DFT results

Compound & Space group & Case & Functional & Remark & Result \\
\hline
amorphous indium zinc oxide with an atomic In:Zn ratio of 1:1 & - & O atom (of a hydroxyl; neighbours In at 2.20 Å (which has 6 O), In at 2.22 Å (6 O), In at 2.37 Å (6 O); H at 1.020 Å; 1.02 Å from the defect) at interstitial H (charge -1; as a hydroxyl; nearest metals In at 2.5 Å, In at 2.5 Å, In at 2.7 Å, Zn at 2.8 Å and In at 2.9 Å) & r2SCAN ΔSCF & a learned potential made the glass; it may ionize in a larger cell; metals trap two of the electrons, and in HSE06 such forms are almost never as stable as charge +1; without the cell's charged background, about 0.2 eV higher per unit of positive charge & ΔBE(O 1s) relative to the O mean in the defect-free film 0.89 eV \\
am-Ga2O3 & - & O atom (neighbours Ga at 1.84 Å (which has 4 O), Ga at 1.85 Å (4 O), Ga at 2.11 Å (6 O); 3.77 Å from the defect) at an O vacancy (charge +2; the missing O was bonded to 3 Ga; nearest metals Ga at 1.6 Å, Ga at 2.5 Å, Ga at 2.7 Å, Ga at 3.2 Å and Ga at 3.3 Å) & HSE06 ΔSCF on r2SCAN geometries & not checked against measurements; a learned potential made the glass; without the cell's charged background, about 0.2 eV higher per unit of positive charge & ΔBE(O 1s) relative to the O mean in the defect-free film 0.09 eV \\
amorphous indium zinc oxide with an atomic In:Zn ratio of 1:5 & - & O atom (of a hydroxyl; neighbours Zn at 2.07 Å (which has 4 O), In at 2.15 Å (5 O), In at 2.35 Å (6 O); H at 0.995 Å; 0.99 Å from the defect) at an O vacancy holding two H (charge +2; as one H on metal and a hydroxyl; the missing O was bonded to 2 In and 2 Zn; nearest metals Zn at 1.8 Å, In at 2.4 Å, In at 2.4 Å, Zn at 2.8 Å and Zn at 3.6 Å) & LAK ΔSCF on r2SCAN geometries & a learned potential made the glass; without the cell's charged background, about 0.2 eV higher per unit of positive charge & ΔBE(O 1s) relative to the O mean in the defect-free film 2.13 eV \\
amorphous In-Zn oxide (In:Zn = 1:2) & - & O atom (neighbours Zn at 1.95 Å (which has 4 O), Zn at 1.97 Å (4 O), In at 2.17 Å (5 O), In at 2.48 Å (6 O)), defect-free, quenched sample 6 & LAK ΔSCF on r2SCAN geometries & not checked against measurements; a learned potential made the glass & ΔBE(O 1s) relative to the O mean in the defect-free film -0.31 eV \\
a-HfO2-coated a-In2O3 & - & O atom (bonded to 1 O at 1.45 Å, 1 Hf at 2.11 Å and 1 In at 2.17 Å; 4.5 Å from the defect's centre; 0.2 Å into the amorphous In2O3 from the interface) at Al on In's site with added H (charge +3; 4.1 Å into the amorphous In2O3 from the interface) in a stack & HSE06 ΔSCF & atoms' shifts narrowly missed their lab check; one small model of the interface; includes a wider rearrangement of the stack & O 1s chemical shift from the average binding energy in the bulk-like region of the amorphous In2O3 in the absence of the defect 2.93 eV \\
amorphous In-Zn oxide (In:Zn = 1:3) & - & O atom (neighbours Zn at 1.92 Å (which has 4 O), Zn at 1.93 Å (4 O), In at 2.06 Å (5 O), Zn at 2.32 Å (4 O); 3.52 Å from the defect) at an O vacancy (charge +2; the missing O was bonded to 2 In and 1 Zn; nearest metals In at 2.4 Å, In at 2.4 Å, Zn at 2.7 Å, Zn at 3.0 Å and Zn at 3.4 Å) & HSE06 ΔSCF on r2SCAN geometries & not checked against measurements; a learned potential made the glass; without the cell's charged background, about 0.2 eV higher per unit of positive charge & ΔBE(O 1s) relative to the O mean in the defect-free film 0.03 eV \\
a-HfO2-coated a-InGa3Zn2O8 & - & O atom (bonded to 3 Hf at 2.00 to 2.14 Å; 2.7 Å from the defect's centre; 5.0 Å into the amorphous HfO2 from the interface) at interstitial H (charge +1; 5.7 Å into the amorphous HfO2 from the interface) in a stack & r2SCAN ΔSCF on HSE06 geometries & atoms' shifts narrowly missed their lab check; one small model of the interface; includes a wider rearrangement of the stack & O 1s chemical shift from the average binding energy in the bulk-like region of the amorphous HfO2 in the absence of the defect 0.20 eV \\
non-crystalline In–Ga–Zn oxide with [In]:[Ga]:[Zn] = 10:1:1 & - & O atom (of a hydroxyl; neighbours Zn at 2.05 Å (which has 5 O), In at 2.26 Å (6 O), In at 2.27 Å (6 O); H at 0.968 Å; 0.97 Å from the defect) at interstitial H (charge +1; as a hydroxyl; nearest metals Zn at 2.5 Å, In at 2.7 Å, In at 2.8 Å, In at 2.8 Å and In at 3.4 Å) & LAK ΔSCF on r2SCAN geometries & a learned potential made the glass; without the cell's charged background, about 0.2 eV higher per unit of positive charge & ΔBE(O 1s) relative to the O mean in the defect-free film 1.95 eV \\
amorphous ZrO2 on amorphous Al2O3 & - & O atom (bonded to 1 Al at 1.76 Å and 2 Zr at 2.00 to 2.39 Å; 2.1 Å from the defect's centre; 0.4 Å into the amorphous ZrO2 from the interface) at an O vacancy (charge +1; spin moment 1 μB; 0.5 Å into the amorphous Al2O3 from the interface) in a stack & PBEsol ΔSCF on HSE06 geometries & atoms' shifts narrowly missed their lab check; one small model of the interface; the mean of any spin-split line & defect-induced shift in the O 1s binding energy of the same atom 0.24 eV \\
monoclinic HfO2 (-111) surface after fluorination (18.3 × 10¹⁴ F atoms/cm²) & - & O atom (bonded to 2 H, and to Hf of the surface; donating an H bond to F) of intact adsorbed H2O, adsorption density 0.76 nm⁻² & r2SCAN ΔSCF on r2SCAN+rVV10 geometries & not checked against measurements; the surface is metastable, as it has a lower form; a bond of the surface opens & ΔE_B(O 1s) relative to O bound to 2 H in H2O(g) 0.98 eV; initial-state contribution to the O 1s core-level shift relative to O bonded to 2 H in gas-phase H2O 3.05 eV; final-state contribution to the O 1s core-level shift relative to O bonded to 2 H in gas-phase H2O -2.07 eV \\
amorphous In-Ga-Zn oxide (In:Ga:Zn = 1:3:2) & - & O atom (neighbours Ga at 1.84 Å (which has 3 O), Ga at 1.89 Å (4 O), Zn at 2.01 Å (4 O); 1.87 Å from the defect) at an O vacancy with one H 3.8 Å away (charge -1; as H on metal; the missing O was bonded to 3 Ga; the metals nearest to the vacant site are Ga at 1.4 Å, In at 2.1 Å, Zn at 2.4 Å, Ga at 3.3 Å and Ga at 3.4 Å) & r2SCAN ΔSCF & not checked against measurements; a learned potential made the glass; metals trap two of the electrons, and in HSE06 such forms are almost never as stable as charge +1; without the cell's charged background, about 0.2 eV higher per unit of positive charge & ΔBE(O 1s) relative to the O mean in the defect-free film -0.48 eV \\
clean Ta(110) surface & - & O atom (bonded to H and C, and to 2 Ta of the surface) of intact adsorbed EtOH, adsorption density 0.81 nm⁻² & PBEsol ΔSCF on r2SCAN+rVV10 geometries & not checked against measurements; at best metastable, as a reacted form is lower & core-level O 1s binding-energy shift (relative to O bonded to H and C in gaseous EtOH, after adding the adsorbate-free surface's work function) -0.14 eV \\
monoclinic zirconium dioxide & P2_1/c & complex of scandium incorporated on the zirconium sublattice and tantalum incorporated on the zirconium sublattice, charge 0, atom: O with 1 Ta at 2.04 Å, 2 Zr at 2.16 to 2.27 Å and 1 Sc at 2.39 Å, 2.0 Å from the defect & PBEsol ΔSCF on r2SCAN geometries & such values missed their lab check & O 1s binding energy shift with respect to the corresponding site in the pristine bulk 0.04 eV; O 1s XPS chemical shift vs. the mean of all oxygen sites in the defect-free crystal 0.26 eV \\
MgO & Fm-3m & B on Mg's site next to B on Mg's site, charge 0, atom: O with 1 B at 1.49 Å and 4 Mg at 1.98 to 2.29 Å, 1.5 Å from the defect & HSE06 ΔSCF on r2SCAN geometries & such values missed their lab check & O 1s core-electron binding energy shift (ΔCEBE) relative to the pristine lattice 0.67 eV \\
clean Mo(110) surface & - & O atom (in Cl3OW; bonded to W, and to Mo of the surface) of reacted WOCl4 (split into Cl3OW (on Mo) and Cl (on Mo)), adsorption density 0.89 nm⁻² & PBEsol ΔSCF on r2SCAN+rVV10 geometries & not checked against measurements; other products may be lower & O 1s BE shift (after adding the work function of the surface without adsorbates, reference: O attached to W in WOCl4 vapor) -3.71 eV \\
a-Hf0.5Zr0.5O2-coated a-SiO2 & - & O atom (bonded to 3 Zr at 2.02 to 2.12 Å; 2.8 Å from the defect's centre; 5.6 Å into the amorphous Hf0.5Zr0.5O2 from the interface) at interstitial H (charge -1; 3.0 Å into the amorphous Hf0.5Zr0.5O2 from the interface) in a stack & HSE06 ΔSCF & atoms' shifts narrowly missed their lab check; one small model of the interface & defect-induced shift in the O 1s binding energy of the same atom -0.17 eV \\